With PBEsol, we obtain for the (110) face of YInN₂ [P4/mmm, #123] (9.6 Å slab) (remark: doubtful: it includes the strain energy of another functional's geometry) a surface energy per unit area of 1.0 J/m^2.

Calculations on the (112̄0) face of ZnSnAsSb [R3m, #160] (10.6 Å slab) with BLYP yield a calculated minimum direct band gap of 0.408 eV.

With PBEsol, we obtain for a neutral Ti vacancy defect (Vac_Ti) in ordered Zr₀.₅Ti₀.₅Si [P2₁/m, #11] (periodic cell with 32 atoms) a DOS near E_F (about ±0.4 eV) of 0.447 states/eV per atom.

Calculations on a Sc dopant on an Y site (Sc_Y) in tetragonal yttrium dicarbide (substitution level 1/8) with r2SCAN yield a lattice constant a of 3.653 Å, a c-axis lattice parameter of 6.139 Å, a mean distance between the dopant and its 10 nearest neighbours of 2.564 Å and a relative variation of the volume per atom of -1.999 %.

Calculations on a neutral Al interstitial (Alᵢ) in GaAlPN [Pmm2, #25] (periodic cell with 32 atoms) with r2SCAN yield a DOS near E_F (about ±0.4 eV) of 0.106 states/eV per atom.

Calculations on the (10-10) surface of In5GaN6 [P31m] (15.6 Å film) with PET-OMAD-S (machine-learned potential) yield a surface energy per unit area of 1.5 J/m^2.

Calculations on the (0001) surface of C40 TaSi2 [P6222] (4.4 Å film) with PBE yield an avg. NN distance r_NN of 2.576 Å, an extent of the slab's atomic coordinates along the surface normal of 2.408 Å and a shortest interatomic distance of 2.576 Å.

Calculations on a neutral Cu vacancy defect (Vac_Cu) (site 2 of 3) in AuCu₃Sn₄ [C2, #5] (periodic cell with 32 atoms) with r2SCAN yield a DOS near E_F (about ±0.4 eV) of 0.315 states/eV per atom.